Computed values

ordered Rb0.5K1.5CdSn (Pm, monoclinic)
functional: DFT (r2SCAN)
a: 6.944 Å
b: 6.503 Å
length of lattice vector c: 7.107 Å